Calculated properties

## HgCdMg2Te4 (Amm2, orthorhombic), Bi_{Te} defect (next to 1 Cd, 1 Hg and 2 Mg), 1 out of 16
GGA-PBEsol results
remark: doubtful
total magnetization of the cell: 0.174 Bohr magnetons
largest on-site spin moment: 0.031 Bohr magnetons

## CuAgCo2(100) (I4/mmm, tetragonal), film 5.3 angstroms in thickness
HISS results
remark: doubtful
electronic density of states near the Fermi level (within about 0.2 eV): 0.246 states/eV per atom
degree of spin polarisation around EF: 8.75 %

## Sb4S2SeTe3 (Cm, monoclinic), atomically thin sheet, layer count 2
rVV10 results
remark: doubtful
conduction band minimum below the vacuum level: 5.9 eV

## InGaAlP3 (Cc), (010) surface, 5.9 Å film
HISS results
ionization potential: 6.0 eV